Calculated properties

Formula	Space group	Case	Theory	Remark	net magnetization [μB per atom]
AlFe2W	No. 123	(110) face, 4.0 Å thick film	GGA-PBEsol	-	0.19
PrAl2Si2	P-3m1	-	PBEsol+SOC	-	0.46
CrRh2	No. 194	(10-10) face, 6.9 Å thick film	r²SCAN	doubtful	0.17
Rb2P2MnS6	P21/c	(010) surface, 18.3 Å film	GGA-PBEsol	-	0.45